Computed values

1. antiperovskite Ni₃ZnC, biaxially strained by +1.6% in the (001) plane, cell otherwise fixed: r2SCAN lowest optical phonon at the zone centre (negative if imaginary) 139.7 cm⁻¹